Simulation summary

Calculations on Re substituting for Mo at the Σ3 (111)[1-10] symmetric tilt grain boundary in bcc Mo (one Re atom per 0.17 nm² of boundary, pulled along its normal at 0 K with the lateral lattice held, 30-site bicrystal 4.5 Å across at its narrowest with boundaries 14 Å apart) with r²SCAN (remark: not checked against measurements; too small to tell from the scatter between runs) yield a relative change in ideal tensile strength, (σ<sub>max</sub> − σ<sub>max</sub>(clean GB))/σ<sub>max</sub>(clean GB) of -0.9 %.
With r²SCAN, we obtain for Pb substituting for Al at the Σ5 (210)[001] symmetric tilt grain boundary in fcc Al (one Pb atom per 0.18 nm² of boundary, pulled along its normal at 0 K with the lateral lattice held, 32-site bicrystal 4.0 Å across at its narrowest with boundaries 15 Å apart) (remark: not checked against measurements) a relative change in ideal tensile strength, (σ<sub>max</sub> − σ<sub>max</sub>(clean GB))/σ<sub>max</sub>(clean GB) of -51.6 %.
Calculations on Sb in place of Cu at a Σ5 symmetric tilt grain boundary in FCC Cu (boundary plane (310), tilt axis [001]) (one Sb atom per 0.20 nm² of boundary, pulled along its normal at 0 K with the lateral lattice held, 40-site bicrystal 3.6 Å across at its narrowest with boundaries 12 Å apart) with RPBE (remark: not checked against measurements) yield a relative change in ideal tensile strength, (σ<sub>max</sub> − σ<sub>max</sub>(clean GB))/σ<sub>max</sub>(clean GB) of -10.9 %.